Calculated properties

| crystal | space group | system | theory | remark | isotropic ¹⁷O hyperfine constant A_iso [MHz] | uniaxial hyperfine constant b of the oxygen-17 nucleus (A∥ = a + 2b) [MHz] | e²qQ/h for ¹⁷O [MHz] | net spin within the atom's Voronoi cell [electrons] |
|---|---|---|---|---|---|---|---|---|
| alpha-Al2O3 | R-3c | substitutional Ge impurity at the Al site complexed with a substitutional C impurity at the Al site, charge -1, spin 1/2, about C3 symmetry, nucleus: O with 4 Al at 1.89 to 2.00 Å, 2.67 Å from the atom with the most spin, mean of 3 alike | DD-PBE0 on HSE06 geometries | this charge is never the stable one | -37.3 | -6.49 | 2.13 | 0.051 |